crystal, system, functional, remark, "energy change upon passivation, with atoms supplied by or released as Cl₂ molecules and the Fermi energy at the center of the Al₀.₂₅Ga₀.₇₅N bandgap (negative when exothermic) [eV]", "energy of passivation by HCl with release of 1/2 H₂ (exothermic if negative), Fermi level at mid-gap of Al₀.₂₅Ga₀.₇₅N [eV]"
Ga dangling bond with three N back-bonds plus an added Cl atom near the interface between Si₃N₄ and the polar faces of Al₀.₂₅Ga₀.₇₅N, "0.6 Å into the Al0.25Ga0.75N from interface 1, the metal face, (0001), of Al0.25Ga0.75N against Si3N4", r2SCAN, "one site in one model; the site was built around H, so may be tight; a lower structure may be missing; the passivant also bonds to other atoms; not checked against measurements", -1.55, -0.58